First-principles data

* Hf2Zr2NbN5 in I4mm, (110) surface, 4.5 Å film: GGA-PBEsol work function φ 2.86 eV
* V4CrMn in P4/mmm, (110) surface, 4.1 Å film: r²SCAN+rVV10 work function φ 4.71 eV
* TaVMo, (100) film, about 8 Å thick (on the ordered crystal's own axes): vdW-DF-cx work function φ 4.08 eV
* Mn3IrSi in P213, (110) slab, slab thickness = 8.8 Å: GAM (remark: doubtful) work function φ 4.49 eV
* hafnium diantimonide (HfSb2) in I4/mcm, (101) slab, slab thickness = 6.8 Å: GGA-PBEsol work function φ 4.44 eV
* Ca2MgPt2 in Immm, (100) surface, 8.6 Å film: r²SCAN+rVV10+SOC work function φ 3.29 eV
* La2Ta2O5Se2 in I4/mmm, (101) slab, slab thickness = 8.0 Å: GGA-PBEsol work function φ 4.85 eV
* ScZr5Rh6 in Cmmm, (010) slab, slab thickness = 6.9 Å: r²SCAN work function φ 4.00 eV
* YbIn3 in Pm-3m, (111) surface, 5.3 Å film: HISS (remark: doubtful) work function φ 3.70 eV
* Zr3CoSi2 in Pnma, (001) slab, slab thickness = 10.3 Å: r²SCAN work function φ 4.03 eV
* ScGe2Sb3Te8 in Cm, sheet, thickness of 2 layers: GGA-PBEsol (remark: doubtful) work function φ 4.47 eV
* TiNb7 in I4/mmm, (100) slab, slab thickness = 4.6 Å: AM05 work function φ 3.98 eV